DFT results

When the etch step (*O)2SiF2 + HCl(g) → (*O)SiClF2 + *OH (HCl breaking the Si-O back bond; once the site has reacted with 1 HF) on (101)-oriented SiO2 in the alpha-cristobalite phase with 4.9 surface F atoms per nm² (1.63 nm² cell) is calculated with r²SCAN+rVV10 (remark: this method missed its lab check on barriers), the E_a (from the adsorbed state) is 1.40 eV, the transition-state energy relative to the separated reactants is 1.19 eV, the reverse barrier is 0.87 eV and the ΔE‡_overall (maximum of E_j − E_i with state j after state i) is 1.40 eV.